Simulation summary

tetragonal LiBO2, temperature: 300 | DFT-HSE06 | lattice thermal conductivity in its best direction at 300 K by the Boltzmann equation in HSE06: 38.25 W/(m K) | mean lattice thermal conductivity with one isotope of each element at 300 K by the Boltzmann equation in HSE06: 37.96 W/(m K) | share of the heat-carrying phonons' scattering that is by four-phonon collisions at 300 K by the Boltzmann equation in HSE06: 4.0 % | free path beyond which half of the heat is carried at 300 K by the Boltzmann equation in HSE06: 73.1 nm | lattice thermal conductivity along a at 300 K by the Boltzmann equation in HSE06: 35.84 W/(m K) | lattice thermal conductivity along b at 300 K by the Boltzmann equation in HSE06: 35.84 W/(m K)
Zn2WO4 (space group Imm2) | DFT-HSE06 | computed least direct gap: 1.80 eV
NbGeH (10-11) surface (space group P-6m2) | DFT-r2SCAN | surface energy: 1.96 J/m²
Ca2TiO4 (space group Pbam) | Meep, on r²SCAN with the gap of HSE06 | wire-grid extinction ratio at 193 nm: 25.2 dB | wire-grid transmittance at 193 nm: 33 %
Pd2Au2Al (space group I4/mmm) | DFT-r2SCAN | density: 13.48 g/cm³ | energy above competing phases: -2 meV/atom | cohesive energy: 4.24 eV/atom | states at Fermi level: 0.29 per eV per atom
Li2ZnF4 (space group C2/m) | DFT-r2SCAN | formation energy: -2.90 eV per atom
RbAg3Te2 (space group C2/m) | DFT-HSE06 | computed band gap: 0.96 eV
Cu7V6O19 (space group P-1) | Boltzmann equation in r²SCAN+U (remark: without scattering by spins) | ratio of the best direction's lattice thermal conductivity to the worst's at 300 K by the Boltzmann equation in r2SCAN+U: 1.42 | lattice thermal conductivity in its worst direction at 300 K by the Boltzmann equation in r2SCAN+U: 1.78 W/(m K) | mean lattice thermal conductivity in r2SCAN+U at 300 K: 2.10 W/(m K)
Ti8C5 (space group R-3m) | DFT-PBEsol | magnetic moment: 0.00 μB per atom
ordered CaGe0.5Si0.5N2 (space group Pc) | DFT-r2SCAN | shear modulus: 91 GPa | Young's modulus: 226 GPa
Ta2MnB2 (space group P4/mbm) | DFT-r2SCAN | density: 13.01 g/cm³ | energy above competing phases: 10 meV/atom | cohesive energy: 7.00 eV/atom | states at Fermi level: 0.41 per eV per atom
LuMn6AlGe5 (10-11) surface (space group P6mm) | DFT-r2SCAN | surface energy: 1.41 J/m²
hexagonal GeSb4Te7 (space group P-3m1) | r²SCAN+D4 | shear modulus: 21 GPa | Young's modulus: 52 GPa
MgZn4Se5 (space group P3m1) | DFT-HSE06 | computed least direct gap: 2.45 eV | computed band gap with spin-orbit coupling: 2.31 eV | density: 4.75 g/cm³ | energy above competing phases: 11 meV/atom
Ge5Te6 (space group Pm), temperature: 300 | r²SCAN+rVV10 (remark: without scattering by electrons; metallic, and in good metals electrons carry most of the heat; the lattice part leaves out scattering by electrons, so may be too high) | lattice thermal conductivity in its best direction at 300 K by the Boltzmann equation in r2SCAN: 1.86 W/(m K) | mean lattice thermal conductivity with one isotope of each element at 300 K by the Boltzmann equation in r2SCAN: 1.18 W/(m K) | lattice thermal conductivity along a at 300 K by the Boltzmann equation in r2SCAN: 1.27 W/(m K) | lattice thermal conductivity along b at 300 K by the Boltzmann equation in r2SCAN: 1.86 W/(m K) | lattice thermal conductivity along c at 300 K by the Boltzmann equation in r2SCAN: 0.35 W/(m K)
Y10Ta4O25 (space group Pm) | r²SCAN+rVV10 | volume: 12.9 Å³ per atom